First-principles data

Al3InSe4 (Cm)
functional: HSE06+D3
E_mix (ref. InSe and AlSe, both P63/mmc): 6.139 meV atom⁻¹

Pt2 Si4 Ti1 W1 (#123), neutral W vacancy defect (v_W), supercell size: 32 atoms, reference: pure elements
functional: r²SCAN-L
remark: doubtful: it includes the strain energy of another functional's geometry
energy of formation: 0.6 eV

(11-20) O3 Os1 Tl1 surface (#148), 5.4 Å slab
functional: PBEsol
conduction band minimum below the vacuum level: 3.3 eV

As1 In1 S3, two-dimensional crystal
functional: GW (G0W0@PBEsol)
calculated largest gap near EF: 1.885 eV
calculated E_LUMO − E_HOMO: 1.885 eV

RhGaSb (F-43m)
functional: r2SCAN
a: 6.125 Å
crystal density: 8.509 g/cm^3
average nearest-neighbor distance ⟨dNN⟩: 2.652 Å
shortest interatomic distance d_min: 2.652 Å

(110) Pd1 Ta1 surface (#123), 3.9 Å slab
functional: r²SCAN+SOC
density of electronic states g(E) within roughly 0.2 eV on either side of the Fermi level: 0.963 states/eV per atom

Au1 Ga1 Sc1 (#194), neutral Au-on-Ga antisite defect (Au_Ga), calculated in a cell of 36 atoms
functional: r2SCAN
density of electronic states g(E) within roughly 0.4 eV on either side of the Fermi level: 0.462 states/eV per atom

Al1 Co1 Fe4 (#123), neutral Fe vacancy defect (v_Fe) (14-fold site), calculated in a cell of 24 atoms
functional: r2SCAN
mean radial displacement of the defect's first coordination shell (positive outward): -0.035 Å
maximum host-atom displacement Δr_max: 0.091 Å

Al1 Be2 Ga1 N6 Si2 (#1)
functional: PBEsol
directional harmonic mean hole mass ⟨1/mh*⟩⁻¹: 0.820 m₀
Voigt–Reuss–Hill shear modulus: 145.4 GPa
modulus of elasticity (Hill average): 355.8 GPa
highest Γ-point phonon frequency of the simulation cell: 860.3 cm^-1
E_mix (ref. BeAlSiN3 and BeGaSiN3, both Cc): 1.019 meV atom⁻¹
ν_VRH: 0.224

In4AsPSb2 (I-4)
functional: mBJ
directional harmonic mean hole mass ⟨1/mh*⟩⁻¹: 0.108 m₀

Ba4 Ca1 Zn1, (101)-oriented film, ~8 Å thick, indexed on the ordered crystal's axes, outermost Ba replaced by La
functional: PBEsol
average nearest-neighbor distance ⟨dNN⟩: 3.442 Å
thickness d from the bottommost to the topmost atom: 7.460 Å
nearest-neighbour separation between a substitutional atom and the host film: 3.561 Å

Hf1 S8 Ti1 Zr2 (#6), two-dimensional crystal, 2 layers thick
functional: r²SCAN+rVV10
conduction band minimum below the vacuum level: 5.6 eV

Rb2SrZn2Se4 (C2/m)
functional: MACE-MPA-0 (machine-learned potential)
enthalpy of formation: -1.2 eV/atom

(100) Nb1 Ru5 surface (#65), 7.6 Å slab
functional: r²SCAN+rVV10
workfunction: 4.6 eV

(11-20) Al1 Cu2 Pt1 Sc4 surface (#166), 6.9 Å slab
functional: PBEsol
specific surface energy: 1.5 J m-2

F6 Fr1 Mn1 Rb1 (#216)
functional: HLE17
maximum site-projected spin moment: 2.939 Bohr magnetons

BaMg3 (P63/mmc), (0001) surface, 5.4 Å film
functional: r2SCAN
remark: doubtful: it includes the strain energy of another functional's geometry
specific surface energy: 0.5 J m-2

RhNiSi2 (P4mm), Ge substituting for Si (next to 4 Ni, 2 Rh and 4 Si), 1 in 16
functional: r2SCAN
density of electronic states g(E) within roughly 0.4 eV on either side of the Fermi level: 0.362 states/eV per atom

B1 Se3 Y4 (#65)
functional: r2SCAN
ΘD (elastic): 368.0 K

half-Heusler ZrPdGe (F-43m), (110) surface, 8.6 Å film
functional: HISS
calculated Eg^dir: 0.505 eV

Ag1 Al6 Cu1 Ni2 (#156), neutral Al-on-Ni antisite defect (Al_Ni) (site 1 of 2), supercell size: 40 atoms, reference: pure elements
functional: WC
remark: doubtful: it includes the strain energy of another functional's geometry
energy of formation: 2.6 eV

YFeF6 (C2/m), (100) surface, 5.2 Å film
functional: LDA
maximum site-projected spin moment: 4.202 Bohr magnetons

(101) La4 O2 Sn3 Sr2 surface (#139), 4.8 Å slab
functional: vdW-DF-C09
conduction band minimum below the vacuum level: 1.6 eV

(101) Al4 Au1 Pd1 surface (#123), 6.9 Å slab
functional: optB88-vdW
density of electronic states g(E) within roughly 0.2 eV on either side of the Fermi level: 0.535 states/eV per atom